Computed values

crystal & case & theory & remark & E_ads of the unreacted molecule (negative = bound) [eV] & overall reaction energy at the best site found, separated reactants to separated products [eV] \\
\hline
α-cristobalite SiO2(101) with 4.9 single silanols per nm² & reaction O-MoCl4* + H2O2 → O-MoCl3(OOH)* + HCl (co-reactant's ligand exchange; following O-H* + MoCl5 → O-MoCl4* + HCl; the grafted Mo is bonded to one O of the surface), 1.63 nm² cell & HSE06-D3(BJ)//r2SCAN+rVV10 & not checked against measurements & -0.94 & -0.21 \\